{"formula": "potassium hexafluorogermanate", "sg": "P3̄m1", "case": "substitutional Sr on the K site", "xc": "r2SCAN with HSE06 band edges", "unpaired electron number in the q = +1 state": 0.00, "unpaired electron number in the q = 0 state": 1, "unpaired electron number in the q = -1 state": 0.00}
{"formula": "In₃AsSe₃", "sg": "Cm", "case": "substitutional P on the Se site, 2a (0.68, 0, 0.53)", "xc": "r2SCAN+rVV10 with HSE06 band edges", "remark": "further charges may be stable", "unpaired electron number in the q = 0 state": 1, "unpaired electron number in the q = -1 state": 0.00}
{"formula": "Bi2Ti2O7", "sg": "C2/m", "case": "O vacancy, site 8j at 0.23 0.33 0.74", "xc": "r2SCAN with HSE06 band edges", "remark": "further charges may be stable", "unpaired electron number in the q = +2 state": 0.00, "unpaired electron number in the q = 0 state": 0.00, "unpaired electron number in the q = -1 state": 1, "unpaired electron number in the q = -2 state": 0.00}
{"formula": "TlTaS₃", "sg": "Pnma", "case": "S self-interstitial", "xc": "r2SCAN with HSE06 band edges", "remark": "further charges may be stable", "unpaired electron number in the q = +4 state": 0.00, "unpaired electron number in the q = +3 state": 1, "unpaired electron number in the q = +2 state": 0.00, "unpaired electron number in the q = 0 state": 0.00}
{"formula": "ZrP₂S₆", "sg": "P4₂/m", "case": "substitutional Cl on the S site, 8k position, fractional coordinates 0.21, 0.31, 0.18", "xc": "r2SCAN with HSE06 band edges", "unpaired electron number in the q = +1 state": 0.00, "unpaired electron number in the q = 0 state": 1, "unpaired electron number in the q = -1 state": 0.00}
{"formula": "Sr₃In₂P₄", "sg": "Pnnm", "case": "In vacancy", "xc": "r2SCAN+rVV10 with HSE06 band edges", "unpaired electron number in the q = +2 state": 1, "unpaired electron number in the q = +1 state": 0.00, "unpaired electron number in the q = -3 state": 0.00}
{"formula": "Li₂Pt(IO₃)₆", "sg": "P3", "case": "H interstitial defect", "xc": "r2SCAN with HSE06 band edges", "remark": "further charges may be stable", "unpaired electron number in the q = +1 state": 0.00, "unpaired electron number in the q = 0 state": 1, "unpaired electron number in the q = -1 state": 0.00}
{"formula": "ZnWN₂", "sg": "P6₃/mmc", "case": "Zn on the W site", "xc": "r2SCAN with HSE06 band edges", "unpaired electron number in the q = -1 state": 3, "unpaired electron number in the q = -2 state": 2}
{"formula": "CsScMo2O8", "sg": "P-3m1", "case": "F on O's site, site 2d at 1/3 2/3 0.06", "xc": "r2SCAN with HSE06 band edges", "remark": "further charges may be stable", "unpaired electron number in the q = +1 state": 0.00, "unpaired electron number in the q = 0 state": 1}
{"formula": "Ag2ZnSiS4", "sg": "Pc", "case": "Fe on Zn's site", "xc": "r2SCAN with HSE06 band edges", "unpaired electron number in the q = +1 state": 5, "unpaired electron number in the q = 0 state": 4, "unpaired electron number in the q = -1 state": 3}
{"formula": "Ca₂TiO₄", "sg": "Pnma", "case": "substitutional Nb on the Ti site", "xc": "r2SCAN with HSE06 band edges", "unpaired electron number in the q = +1 state": 0.00, "unpaired electron number in the q = 0 state": 1, "unpaired electron number in the q = -1 state": 0.00}
{"formula": "maricite-type AgMgVO₄", "case": "substitutional Si on the vanadium site", "xc": "r2SCAN with HSE06 band edges", "remark": "further charges may be stable", "unpaired electron number in the q = 0 state": 1, "unpaired electron number in the q = -1 state": 0.00}
{"formula": "β-Li3TaO4", "sg": "C2/c", "case": "C on O's site, site 8f at 0.17 0.38 0.86", "xc": "r2SCAN with HSE06 band edges", "unpaired electron number in the q = +4 state": 0.00, "unpaired electron number in the q = 0 state": 0.00, "unpaired electron number in the q = -1 state": 1, "unpaired electron number in the q = -2 state": 0.00}
{"formula": "alpha-quartz silica", "sg": "P3₂21", "case": "substitutional H on the O site", "xc": "r2SCAN with HSE06 band edges", "unpaired electron number in the q = +1 state": 0.00, "unpaired electron number in the q = 0 state": 1, "unpaired electron number in the q = -1 state": 0.00}
{"formula": "potassium triniobate", "sg": "Cmcm", "case": "substitutional Ni on the Nb site, Wyckoff position 8f (0, 0.37, 0.06)", "xc": "r2SCAN with HSE06 band edges", "remark": "further charges may be stable", "unpaired electron number in the q = +3 state": 2, "unpaired electron number in the q = +2 state": 1, "unpaired electron number in the q = 0 state": 1, "unpaired electron number in the q = -1 state": 4, "unpaired electron number in the q = -2 state": 3}
{"formula": "calcium metagermanate perovskite", "sg": "Pnma", "case": "substitutional Al on the Ge site", "xc": "r2SCAN with HSE06 band edges", "unpaired electron number in the q = +1 state": 0.00, "unpaired electron number in the q = 0 state": 1, "unpaired electron number in the q = -1 state": 0.00}
{"formula": "RhSbS₃", "sg": "Pnma", "case": "Sb vacancy", "xc": "r2SCAN with HSE06 band edges", "remark": "further charges may be stable", "unpaired electron number in the q = +1 state": 0.00, "unpaired electron number in the q = -1 state": 0.00, "unpaired electron number in the q = -2 state": 1, "unpaired electron number in the q = -3 state": 0.00}
{"formula": "antiperovskite Sr₃SnO", "sg": "Pm3̄m", "case": "substitutional B on the Sn site", "xc": "r2SCAN+rVV10 with HSE06 band edges", "unpaired electron number in the q = 0 state": 1, "unpaired electron number in the q = -1 state": 0.00}
{"formula": "MgSe2O5", "sg": "Pbcn", "case": "F on O's site, site 8d at 0.19 0.21 0.16", "xc": "r2SCAN with HSE06 band edges", "unpaired electron number in the q = +1 state": 0.00, "unpaired electron number in the q = 0 state": 1, "unpaired electron number in the q = -1 state": 0.00}
{"formula": "Al₂Si₂O₇", "sg": "C2/c", "case": "Si vacancy", "xc": "r2SCAN with HSE06 band edges", "remark": "further charges may be stable", "unpaired electron number in the q = +2 state": 0.00, "unpaired electron number in the q = +1 state": 1, "unpaired electron number in the q = 0 state": 0.00, "unpaired electron number in the q = -2 state": 2, "unpaired electron number in the q = -3 state": 1, "unpaired electron number in the q = -4 state": 0.00}
{"formula": "ordered WSe₀.₅S₁.₅", "sg": "Pm", "case": "S vacancy, 1b site (0.33, 0.5, 0.24)", "xc": "r2SCAN+rVV10 with HSE06 band edges", "unpaired electron number in the q = 0 state": 0.00, "unpaired electron number in the q = -1 state": 1}
{"formula": "ordered In₀.₅Al₀.₅Sb", "sg": "I4̄2d", "case": "Sb on the Al site", "xc": "r2SCAN+rVV10 with HSE06 band edges", "unpaired electron number in the q = +2 state": 0.00, "unpaired electron number in the q = +1 state": 1, "unpaired electron number in the q = 0 state": 0.00}
{"formula": "arsenic selenide", "sg": "C2/m", "case": "substitutional Cr on the As site, atomic position 4i: 0.3, 0, 0.86", "xc": "r2SCAN+rVV10 with HSE06 band edges", "unpaired electron number in the q = 0 state": 3}
{"formula": "Zr3O3N2", "sg": "Cm", "case": "N on O's site, site 2a at 0.55 0 0.01", "xc": "r2SCAN with HSE06 band edges", "remark": "further charges may be stable", "unpaired electron number in the q = 0 state": 1, "unpaired electron number in the q = -1 state": 0.00}